Simulation summary

LaAuSnS (space group R-3m, No. 166) / r²SCAN+rVV10 / magnitude of e²qQ/h at the Au site: 75.9 MHz / highest Au NQR frequency: 37.9 MHz
Ti2IrZn5 (space group Pbam, No. 55) / r²SCAN / magnitude of e²qQ/h at the Ir site: 272 MHz / highest Ir NQR frequency: 151 MHz
Li2IrSi3 (space group P6_3/mmc, No. 194) / r²SCAN / magnitude of e²qQ/h at the Ir site: 278 MHz / highest Ir NQR frequency: 139 MHz / EFG asymmetry parameter η at the Si site: 0.16
NaBa3Ir2O9 (space group P6_3/mmc, No. 194) / r²SCAN / magnitude of e²qQ/h at the Ir site: 291 MHz / highest Ir NQR frequency: 145 MHz
CuAuSi2 (space group P2/m) / r²SCAN / magnitude of e²qQ/h at the Au site: 611 MHz / highest Au NQR frequency: 306 MHz
Sc3AuAl3Sn2 (space group P-62m, No. 189) / r²SCAN / magnitude of e²qQ/h at the Au site: 113 MHz / highest Au NQR frequency: 56.5 MHz
SrMg9Ir2 (space group I4_1/amd, No. 141) / r²SCAN / magnitude of e²qQ/h at the Ir site: 130 MHz / highest Ir NQR frequency: 70.2 MHz
EuIr4B4 (space group P4_2/n, No. 86) / r²SCAN / magnitude of e²qQ/h at the Ir site: 223 MHz / highest Ir NQR frequency: 123 MHz
CsCeAuTe3 (space group Cmcm) / r²SCAN+rVV10 / magnitude of e²qQ/h at the Au site: 68.9 MHz / highest Au NQR frequency: 34.6 MHz
RbHg2TcBr8 (space group P-1, No. 2) / r²SCAN+rVV10 / magnitude of e²qQ/h at the Hg site: 181 MHz / highest Hg NQR frequency: 99.9 MHz
IrAu2Sn4 (space group C2/m) / r²SCAN / magnitude of e²qQ/h at the Au site: 270 MHz / highest Au NQR frequency: 136 MHz
Sc8RuIr2 (space group C2/m) / r²SCAN / magnitude of e²qQ/h at the Ir site: 451 MHz / highest Ir NQR frequency: 250 MHz
RaFeAsO (space group P4/nmm, No. 129) / r²SCAN / magnitude of e²qQ/h at the As site: 31.1 MHz / highest As NQR frequency: 15.6 MHz / principal EFG component Vzz at the O site: -0.51 ×10²¹ V/m² / EFG asymmetry parameter η at the O site: 0.00 / magnitude of e²qQ/h at the O site: 0.314 MHz / highest O NQR frequency: 0.094 MHz
Mg2Au2In (space group P4/mbm, No. 127) / r²SCAN / magnitude of e²qQ/h at the Au site: 135 MHz / highest Au NQR frequency: 74.8 MHz
Ba12MgAu6 (space group Im-3, No. 204) / r²SCAN / magnitude of e²qQ/h at the Mg site: 0.841 MHz / highest Mg NQR frequency: 0.251 MHz / principal EFG component Vzz at the Au site: 21.3 ×10²¹ V/m² / EFG asymmetry parameter η at the Au site: 0.65 / magnitude of e²qQ/h at the Au site: 282 MHz / highest Au NQR frequency: 151 MHz
SrIrPtGe2 (space group P4/nmm, No. 129) / r²SCAN / magnitude of e²qQ/h at the Ir site: 161 MHz / highest Ir NQR frequency: 80.6 MHz / principal EFG component Vzz at the Pt site: -8.50 ×10²¹ V/m² / EFG asymmetry parameter η at the Pt site: 0.00
TiRhPdAu (space group Pmmm, No. 47) / r²SCAN / magnitude of e²qQ/h at the Au site: 122 MHz / highest Au NQR frequency: 69.0 MHz
VPd5Au2 (space group I4/mmm, No. 139) / r²SCAN / magnitude of e²qQ/h at the Au site: 32.8 MHz / highest Au NQR frequency: 16.4 MHz
CrIr2Al8 (space group Immm, No. 71) / r²SCAN / magnitude of e²qQ/h at the Ir site: 318 MHz / highest Ir NQR frequency: 171 MHz
MnIrPtAl (space group I-4m2) / r²SCAN / magnitude of e²qQ/h at the Ir site: 313 MHz / highest Ir NQR frequency: 156 MHz / principal EFG component Vzz at the Pt site: 18.3 ×10²¹ V/m² / EFG asymmetry parameter η at the Pt site: 0.00
NiIr2Ga3 (space group P4/mmm, No. 123) / r²SCAN / magnitude of e²qQ/h at the Ir site: 113 MHz / highest Ir NQR frequency: 56.5 MHz
BaIrP (space group P213) / r²SCAN / magnitude of e²qQ/h at the Ir site: 697 MHz / highest Ir NQR frequency: 349 MHz
rhombohedral GeSb2Te4 / r²SCAN+rVV10 / magnitude of e²qQ/h at the Sb site: 6.29 MHz / highest Sb NQR frequency: 1.89 MHz
Cu2AuF6 (space group C2/c) / r²SCAN+U / magnitude of e²qQ/h at the Au site: 173 MHz / highest Au NQR frequency: 86.5 MHz